DFT results

## bare (-111) surface of the monoclinic polymorph of ZrO2, ordered monolayer of the phosphonic acid C6H6F9O3P (R-PO(OH)2 → RPO3H* + H*, R = 1H,1H,2H,2H-perfluorohexyl, H* on a surface anion)
rev-vdW-DF2 results
remark: this kind of calculation missed its lab check; at one density or more, protons moved, so the layer isn't quite the equation's product
grafting density that minimizes the energy per molecule (candidates 2.25 and 3.38): 2.25 molecules/nm²

## Ag (Fm-3m), Ca on Ag's site
optB86b-vdW on r²SCAN geometries results
remark: not checked against measurements
dissolution energy of Ca, referenced to bulk Ca: -0.73 eV

## BN (F-43m), vacancy of B next to interstitial H, charge +1, spin 3/2, about C3v symmetry, nucleus: B with 4 N at 1.55 to 1.56 Å, 3.12 Å from the atom with the most spin, mean of 3 alike
HSE06 results
remark: a state with opposed spins is lower; not HSE06's ground state; in a test radical the isotropic part was over 25% off the all-electron value
smallest-magnitude ¹¹B A-tensor principal component: -0.10 MHz
boron-11 HFC principal value (second largest in magnitude): -1.50 MHz
¹¹B principal hyperfine component Azz (largest in magnitude): -1.55 MHz
part of the ¹¹B hyperfine constant a_iso due to core-electron spin polarization: -0.03 MHz

## AlN, point defect Sr(Al), charge 0, spin 1/2, about Cs symmetry, nucleus: Sr with 5 N at 2.28 to 2.95 Å, part of the defect, 2.28 Å from the atom with the most spin
r²SCAN on HSE06 geometries results
remark: the isotropic part lacks core polarization
strontium-87 Fermi-contact hyperfine coupling: -0.07 MHz
b(⁸⁷Sr) (hyperfine convention A∥ = a + 2b): -15.8 MHz